When the oxygen vacancy complexed with nitrogen in the vicinity of the interface of amorphous Al2O3 with bixbyite-type In2O3(001) (depth into In2O3 (bixbyite) from interface 1: 4.7 Å) is calculated with HISS (remark: one site in one model; a metastable level in HSE06; the same calculation in HSE06 missed its lab check), the thermodynamic charge transition level ε(+2/+1) above the valence-band maximum of bixbyite In2O3 is 2.32 eV and the thermodynamic charge transition level ε(+1/0) above the valence-band maximum of bixbyite In2O3 is 1.88 eV.